Calculated properties

At the r²SCAN+rVV10 level, C12H14I2N2Zn in C2/c shows a mean net atomic charge of N from Bader analysis of -1.21 e, a mean net atomic charge of H from Bader analysis of 0.16 e, a mean net atomic charge of Zn from Bader analysis of 1.00 e, a mean net atomic charge of C from Bader analysis of 0.02 e and a mean net atomic charge of I from Bader analysis of -0.56 e.
According to r²SCAN, ordered Nb3In0.75Ga0.25 in Pmmm has a mean net atomic charge of Nb from Bader analysis of 0.27 e, a mean net atomic charge of In from Bader analysis of -0.80 e and a mean net atomic charge of Ga from Bader analysis of -0.82 e.
According to r²SCAN, Na5ErMo4O16 in I4_1/a has a mean net atomic charge of Na from Bader analysis of 0.90 e, a mean net atomic charge of Er from Bader analysis of 2.30 e, a mean net atomic charge of Mo from Bader analysis of 2.73 e and a mean net atomic charge of O from Bader analysis of -1.11 e.
At the r²SCAN level, Sc4Pt3 in R-3m shows a mean net atomic charge of Sc from Bader analysis of 1.63 e and a mean net atomic charge of Pt from Bader analysis of -2.17 e.
At the r²SCAN level, VCuGaAl in Pmmm shows a mean net atomic charge of V from Bader analysis of 0.56 e, a mean net atomic charge of Cu from Bader analysis of -0.84 e, a mean net atomic charge of Ga from Bader analysis of -0.70 e and a mean net atomic charge of Al from Bader analysis of 0.98 e.
At the r²SCAN+rVV10 level, In12Bi3Sb in P4/mmm shows a mean net atomic charge of In from Bader analysis of 0.12 e, a mean net atomic charge of Bi from Bader analysis of -0.29 e and a mean net atomic charge of Sb from Bader analysis of -0.52 e.
At the r²SCAN+U level, BiMg30MnO32 in P4/mmm shows a mean net atomic charge of Bi from Bader analysis of 1.24 e, a mean net atomic charge of Mg from Bader analysis of 1.74 e, a mean net atomic charge of Mn from Bader analysis of 1.46 e and a mean net atomic charge of O from Bader analysis of -1.72 e.
According to r²SCAN+U, Ce2Ge3O9 in P-1 has a mean net atomic charge of Ce from Bader analysis of 2.24 e, a mean net atomic charge of Ge from Bader analysis of 2.49 e and a mean net atomic charge of O from Bader analysis of -1.33 e.
At the r²SCAN level, Pd6CuAg2 in Fmmm shows a mean net atomic charge of Pd from Bader analysis of -0.08 e, a mean net atomic charge of Cu from Bader analysis of 0.28 e and a mean net atomic charge of Ag from Bader analysis of 0.10 e.
At the r²SCAN+rVV10 level, Sn3S4 in C2/m shows a mean net atomic charge of Sn from Bader analysis of 1.25 e and a mean net atomic charge of S from Bader analysis of -0.94 e.
According to r²SCAN+rVV10, C4H24Cl7LuN4 in Pba2 has a mean net atomic charge of N from Bader analysis of -1.13 e, a mean net atomic charge of H from Bader analysis of 0.28 e, a mean net atomic charge of Lu from Bader analysis of 2.12 e, a mean net atomic charge of C from Bader analysis of 0.26 e and a mean net atomic charge of Cl from Bader analysis of -0.76 e.
According to r²SCAN, RuRh2Zn in P4/mmm has a mean net atomic charge of Ru from Bader analysis of 0.21 e, a mean net atomic charge of Rh from Bader analysis of -0.29 e and a mean net atomic charge of Zn from Bader analysis of 0.37 e.
According to r²SCAN+rVV10, C8H10CdClN5O2S2 in P2_1 has a mean net atomic charge of Cd from Bader analysis of 1.29 e, a mean net atomic charge of C from Bader analysis of 0.58 e, a mean net atomic charge of O from Bader analysis of -1.27 e, a mean net atomic charge of N from Bader analysis of -1.27 e, a mean net atomic charge of H from Bader analysis of 0.31 e and a mean net atomic charge of S from Bader analysis of 0.27 e.
According to r²SCAN+rVV10, BaCaF in P4/nmm has a mean net atomic charge of Ba from Bader analysis of 0.25 e, a mean net atomic charge of Ca from Bader analysis of 0.74 e and a mean net atomic charge of F from Bader analysis of -0.92 e.
At the r²SCAN level, MnNi3Al2 in P-3m1 shows a mean net atomic charge of Mn from Bader analysis of 0.58 e, a mean net atomic charge of Ni from Bader analysis of -1.40 e and a mean net atomic charge of Al from Bader analysis of 1.81 e.
According to r²SCAN+rVV10, C28H36N12 in P-1 has a mean net atomic charge of C from Bader analysis of 0.29 e, a mean net atomic charge of H from Bader analysis of 0.05 e and a mean net atomic charge of N from Bader analysis of -0.82 e.
According to r²SCAN, Er2NiSn6 in Cmmm has a mean net atomic charge of Er from Bader analysis of 1.46 e, a mean net atomic charge of Ni from Bader analysis of -0.53 e and a mean net atomic charge of Sn from Bader analysis of -0.40 e.
At the r²SCAN level, Co3Ni2Ir2 in C2/m shows a mean net atomic charge of Co from Bader analysis of 0.23 e, a mean net atomic charge of Ni from Bader analysis of 0.08 e and a mean net atomic charge of Ir from Bader analysis of -0.42 e.
According to r²SCAN, LaRhTeO6 in P-31c has a mean net atomic charge of La from Bader analysis of 2.31 e, a mean net atomic charge of Rh from Bader analysis of 1.41 e, a mean net atomic charge of Te from Bader analysis of 3.35 e and a mean net atomic charge of O from Bader analysis of -1.18 e.
At the r²SCAN+rVV10 level, Cu2TcCl6 in R-3 shows a mean net atomic charge of Cu from Bader analysis of 0.73 e, a mean net atomic charge of Tc from Bader analysis of 1.63 e and a mean net atomic charge of Cl from Bader analysis of -0.52 e.
At the r²SCAN level, Zr2Sn3 in C2/m shows a mean net atomic charge of Zr from Bader analysis of 1.13 e and a mean net atomic charge of Sn from Bader analysis of -0.75 e.
According to r²SCAN, GdRu2Al10 in Cmcm has a mean net atomic charge of Gd from Bader analysis of 1.42 e, a mean net atomic charge of Ru from Bader analysis of -5.31 e and a mean net atomic charge of Al from Bader analysis of 0.92 e.
According to r²SCAN+rVV10, Al(SeH)Se in Pm has a mean net atomic charge of Al from Bader analysis of 2.22 e, a mean net atomic charge of H from Bader analysis of 0.03 e and a mean net atomic charge of Se from Bader analysis of -1.13 e.
At the r²SCAN level, BaZnGa2Si in Imm2 shows a mean net atomic charge of Ba from Bader analysis of 1.21 e, a mean net atomic charge of Zn from Bader analysis of -0.04 e, a mean net atomic charge of Ga from Bader analysis of -0.22 e and a mean net atomic charge of Si from Bader analysis of -0.73 e.
According to r²SCAN, Ti2VIr2CuAl2 in P-4m2 has a mean net atomic charge of Ti from Bader analysis of 1.41 e, a mean net atomic charge of V from Bader analysis of 0.57 e, a mean net atomic charge of Ir from Bader analysis of -3.19 e, a mean net atomic charge of Cu from Bader analysis of -0.51 e and a mean net atomic charge of Al from Bader analysis of 1.75 e.
According to r²SCAN+rVV10, CaTc2O8 in P-3m1 has a mean net atomic charge of Ca from Bader analysis of 1.69 e, a mean net atomic charge of Tc from Bader analysis of 2.63 e and a mean net atomic charge of O from Bader analysis of -0.87 e.
According to r²SCAN, YTiMnGe2 in I-4m2 has a mean net atomic charge of Y from Bader analysis of 1.69 e, a mean net atomic charge of Ti from Bader analysis of 1.17 e, a mean net atomic charge of Mn from Bader analysis of 0.11 e and a mean net atomic charge of Ge from Bader analysis of -1.49 e.
At the r²SCAN+rVV10 level, C19H12Cl2N2O4 in P-1 shows a mean net atomic charge of C from Bader analysis of 0.17 e, a mean net atomic charge of H from Bader analysis of 0.14 e, a mean net atomic charge of O from Bader analysis of -0.86 e, a mean net atomic charge of N from Bader analysis of -0.51 e and a mean net atomic charge of Cl from Bader analysis of -0.24 e.
According to r²SCAN+U, Ni2Ti3V(PO4)6 in P1 has a mean net atomic charge of Ni from Bader analysis of 1.46 e, a mean net atomic charge of Ti from Bader analysis of 2.38 e, a mean net atomic charge of V from Bader analysis of 2.08 e, a mean net atomic charge of P from Bader analysis of 3.91 e and a mean net atomic charge of O from Bader analysis of -1.48 e.
At the r²SCAN level, Hf5Si3N in P63/mcm shows a mean net atomic charge of Hf from Bader analysis of 1.45 e, a mean net atomic charge of Si from Bader analysis of -1.80 e and a mean net atomic charge of N from Bader analysis of -1.84 e.
At the r²SCAN level, TbCd in Pm-3m shows a mean net atomic charge of Tb from Bader analysis of 1.35 e and a mean net atomic charge of Cd from Bader analysis of -1.35 e.
At the r²SCAN level, Ag2Zn5 in R-3m shows a mean net atomic charge of Ag from Bader analysis of -0.26 e and a mean net atomic charge of Zn from Bader analysis of 0.10 e.